Simulation summary

Q: What does DFT (PBEsol) give for tetragonal LaTa2Si2C (P4/mmm)?
A: The volume is 17 Å³ per atom.

Task: estimate the r2SCAN meta-GGA result for the (110) surface of LiZrRhSn (F-43m) (4.5 Å film).
Answer: surface energy 1.5 J/m²